DFT results

When Ga4Br7 (R-3m, rhombohedral) is calculated with DFT (r2SCAN), the cell parameter a is 7.361 angstrom, the cell parameter along the c axis is 44.95 angstrom, the density is 3.959 g cm⁻³ and the mean nearest-neighbor separation is 2.566 angstrom.
When YTaO4 (yttrium tantalate) (P-4m2, tetragonal) (at 4.5 gigapascals) is calculated with DFT (PBEsol), the cell parameter a is 3.535 angstrom, the cell parameter along the c axis is 5.276 angstrom, the density is 8.406 g cm⁻³ and the mean nearest-neighbor separation is 2.095 angstrom. Measurements on YTaO4 (phase not stated) at ambient pressure find a density of 7.5 g/cm³ (Nb-activated phosphor).
We ran DFT (PBE) on Co3Ni5Si8 (Pm, monoclinic) (-1% uniaxial deformation along [001]) and found that its cell parameter a is 5.211 angstrom, its length of lattice vector b is 3.217 angstrom, its cell parameter along the c axis is 11.47 angstrom, its density is 6.000 g cm⁻³, its mean nearest-neighbor separation is 2.279 angstrom and its shortest Co–X distance (X in the first shell) is 2.253 angstrom.
We ran DFT (PBE) on Ho5Mn3Co18B4 (P6/mmm, hexagonal) and found that its cell parameter a is 4.985 angstrom and its cell parameter along the c axis is 17.57 angstrom.